Computed values

monoclinic HfO2 in P21/c, Ti on Hf's site next to a vacancy of O, on the O site with 3 Hf neighbours at a mean 2.08 Å, net spin 0 μB at charge +2 and 1 μB at charge +1 / DFT (r2SCAN) (remark: the host also self-traps holes; such barriers missed their lab check, and real ones can be far lower) / classical hole capture barrier at charge +1 from the configuration coordinate diagram 0.75 eV / Marcus hole-capture barrier, q = +1 0.72 eV
indium gallium zinc oxide InGaZnO4 in P2/m, fluorine interstitial complexed with a fluorine interstitial (F_i–F_i), with its cations ordered, net spin 1 μB at charge -1 and 0 μB at charge -2, in a metastable form at charge -2 / DFT (r2SCAN) (remark: one charge is never the lowest (negative U); from an extrapolated curve; such barriers missed their lab check, and real ones can be far lower) / classical hole capture barrier at charge -2 from the configuration coordinate diagram 0.08 eV
beta-Ga2O3 in C2/m, Mo on Ga's site, on the Ga site with 6 O neighbours at a mean 2.00 Å, net spin 0 μB at charge +3 and 1 μB at charge +2, in a metastable form at charge +3 / DFT (r2SCAN) (remark: such barriers missed their lab check, and real ones can be far lower) / ΔEb for electron capture, q = +3 (classical, from potential energy curves along the configuration coordinate) 0.60 eV / non-radiative electron-capture barrier by Marcus theory, starting from charge state +3 0.64 eV
wurtzite GaN in P63mc, Cd on Ga's site next to a vacancy of Ga, net spin 2 μB at charge -2 and 1 μB at charge -3 / DFT (r2SCAN) (remark: the pair isn't bound at some charges; from an extrapolated curve; such barriers missed their lab check, and real ones can be far lower) / ΔEb for electron capture, q = -2 (classical, from potential energy curves along the configuration coordinate) 0.03 eV / classical hole capture barrier at charge -3 from the configuration coordinate diagram 2.02 eV
anatase TiO2 in I41/amd, titanium-site nickel (Ni_Ti), net spin 0 μB at charge 0 and 1 μB at charge -1 / DFT (r2SCAN) (remark: the same atoms are lower as another defect; such barriers missed their lab check, and real ones can be far lower) / ΔEb for electron capture, q = 0 (classical, from potential energy curves along the configuration coordinate) 0.18 eV / non-radiative electron-capture barrier by Marcus theory, starting from charge state 0 0.20 eV
hafnium zirconium oxide HfZrO4 in Pc, zirconium-site aluminum (Al_Zr), net spin 1 μB at charge 0 and 0 μB at charge -1 / hybrid DFT (HSE06) (remark: the same atoms are lower as another defect; such barriers missed their lab check, and real ones can be far lower) / ΔEb for electron capture, q = 0 (classical, from potential energy curves along the configuration coordinate) 1.72 eV
A-type La2O3, lanthanum-site carbon (C_La), net spin 1 μB at charge -2 and 2 μB at charge -3, in a metastable form at charge -3 / HISS (remark: it has rearranged away from the named sites; one charge is never the lowest (negative U); the same atoms are lower as another defect; such barriers missed their lab check, and real ones can be far lower) / ΔEb for electron capture, q = -2 (classical, from potential energy curves along the configuration coordinate) 0.13 eV
cubic Y2O3 in Ia-3, oxygen-site nitrogen (N_O), net spin 0 μB at charge +1 and 1 μB at charge 0 / HISS (remark: one charge is never the lowest (negative U); the spin is unsure; a lower electronic state was found; the carrier changes its orbital on the way; one vibration describes it poorly; from an extrapolated curve; such barriers missed their lab check, and real ones can be far lower) / ΔEb for electron capture, q = +1 (classical, from potential energy curves along the configuration coordinate) 0.02 eV